DFT results

At the transition-state theory on HSE06-D3(BJ)//r2SCAN+rVV10 level, the reaction O-Ni(acac)* + H2S → O-Ni(SH)* + Hacac (co-reactant's ligand exchange; following O-H* + Ni(acac)2 → O-Ni(acac)* + Hacac; the grafted Ni is bonded to one O and one OH of the surface) on low-cristobalite SiO2(101) with 4.9 single silanol groups per square nanometre (surface cell area 1.63 nm²) (remark: r2SCAN+rVV10 missed its lab check on barriers; the products lie above the transition state) shows a log10 of the reaction rate per free site in s⁻¹ from the gas at 1 Torr and 100 °C of 4.1, a log10 of the reaction rate per free site in s⁻¹ from the gas at 1 Torr and 200 °C of 3.6, a log10 of the reaction rate per free site in s⁻¹ from the gas at 1 Torr and 300 °C of 3.4, a log10 of the reaction rate per free site in s⁻¹ from the gas at 1 Torr and 400 °C of 3.2, a log10 of the rate constant in s⁻¹ from the adsorbed state at 100 °C of 8.4 and a log10 of the rate constant in s⁻¹ from the adsorbed state at 200 °C of 9.2.
According to transition-state theory on rev-vdW-DF2//r2SCAN+rVV10, the etch step (*Si)2SiBr2 + HF(g) → (*Si)SiBr2F + *SiH (HF breaking the Si-Si back bond; once the site has reacted with 1 Br2) on Si(100)(2×1) with two Br atoms per dimer (one on each Si) (1.18 nm² supercell) (remark: r2SCAN+rVV10 missed its lab check on barriers; includes the strain of a crowded layer; one ligand starts as a bridge to another atom) has a log10 of the reaction rate per free site in s⁻¹ from the gas phase at 1 Torr and 25 °C of -21.8, a log10 of the reaction rate per free site in s⁻¹ from the gas phase at 1 Torr and 250 °C of -11.5, a log10 of the reaction rate per free site in s⁻¹ from the gas phase at 1 Torr and 600 °C of -5.8, a log10 of the rate constant in s⁻¹ for reaction from the adsorbed state at 25 °C of -15.7 and a log10 of the rate constant in s⁻¹ for reaction from the adsorbed state at 250 °C of -4.3.
At the transition-state theory on rev-vdW-DF2//r2SCAN+rVV10 level, the etch step (*Ge)2(*GeH)Ge(SH) + HBr(g) → (*Ge)2GeBr(SH) + *GeH2 (HBr breaking the Ge-Ge dimer bond) on SH/H-terminated Ge(100)-(2×1), one SH and one H per dimer, with the SH groups all on one side of the row (initial geometry of the site Ge: Ge–S 2.26 Å, Ge–Ge 2.45, 2.46 and 2.50 Å, 1.28 nm² in-plane cell) (remark: r2SCAN+rVV10 missed its lab check on barriers; a lower path may exist) shows a log10 of the reaction rate per free site (s⁻¹) from the gas at 1 Torr and 25 °C of -10.3, a log10 of the reaction rate per free site (s⁻¹) from the gas at 1 Torr and 250 °C of -4.7, a log10 of the reaction rate per free site (s⁻¹) from the gas at 1 Torr and 600 °C of -1.5, a log10 of the rate constant (s⁻¹) from the adsorbed state at 25 °C of -5.5, a log10 of the rate constant (s⁻¹) from the adsorbed state at 250 °C of 2.4 and a log10 of the rate constant (s⁻¹) from the adsorbed state at 600 °C of 6.7.